Computed values

Within r²SCAN, Y2Pt3Ge (R-3m, no. 166) is found to have a nearest neighbours (Pt–Ge) of 2.64 Å and a nearest neighbours (Y–Pt) of 3.08 Å.

La6IrSe3S2 (C2/m, no. 12) was studied in r2SCAN+rVV10, where its bulk modulus equals 76 GPa.